Calculated properties

r2SCAN+D3(BJ) predicts that a neutral Bi monovacancy (V_Bi) (site 2 of 4) in trigonal Bi4Sb2SeTe8 (space group P3m1, trigonal) (cell size N_atoms = 45) (remark: doubtful: the moment doesn't fit the electron count, so bands are partly filled on this k-mesh) has a total magnetic moment per cell of 1.222 μB and a largest atomic spin magnetic moment of 0.164 μB.
N12-SX predicts that trigonal RaCd2P2(11-20) surface (space group P-3m1, trigonal) (slab thickness = 6.6 Å) has a computed minimum vertical band gap of 1.090 eV.
DFT-r2SCAN gives neutral Ca on the Cu site (Ca_Cu) in tetragonal CaMg2Cu2 (space group I4/mmm, tetragonal) (25 atoms per supercell, pure elements as reference) a defect formation energy of 1.64 eV.
DFT-r2SCAN gives cubic CrIrAl2(110) surface (space group Fm-3m, cubic) (slab thickness = 4.2 Å) a total magnetic moment per atom of 1.09 μB/atom.
DFT-HSE06 predicts that the (100) surface of Ca2In3 (space group Fdd2) (10.8 Å film) has a WF of 3.36 eV.
r2SCAN+SOC gives a neutral Ga-on-Ti antisite in TiPt2Ga (space group Pmmn) (32-atom cell) a DOS near EF (about ±0.4 eV) of 0.504 states/eV per atom.
DFT-r2SCAN predicts that orthorhombic Pt5NiGe4(010) surface (space group Amm2, orthorhombic) (slab thickness = 5.2 Å) has a computed E_gap of 0.00 eV.
optB88-vdW gives orthorhombic Sr2PdAuZn2 (space group Pmc2_1, orthorhombic) a DOS near EF (about ±0.4 eV) of 0.505 states/eV per atom.
DFT-PBEsol gives Ce on the Ba site (Ce_Ba) in scheelite-type barium molybdate(VI) (on 1 of 4 sublattice sites) a total magnetic moment per cell of 2 μB and a largest atomic spin magnetic moment of 0.964 μB.
DFT-HSE06 predicts that Pt substituting for Au (next to 12 Pd) in Pd8Au3 (space group C2/m) (1 in 9) (remark: doubtful: the cells may differ in a second way, such as a distortion that only some of them made, so their differences needn't come from the stated change) has a substitution energy of 0.35 eV.
WC gives orthorhombic Rb2PdCl3I(110) surface (space group Amm2, orthorhombic) (slab thickness = 6.2 Å) (remark: doubtful: it includes the strain energy of another functional's geometry) an E_surf of 0.14 J/m^2.
DFT-PBEsol predicts that tetragonal CoAlGe(100) surface (space group P4/nmm, tetragonal) (slab thickness = 9.7 Å) has a DOS near EF (about ±0.2 eV) of 0.549 states/eV per atom and a largest atomic spin magnetic moment of 0.000 μB.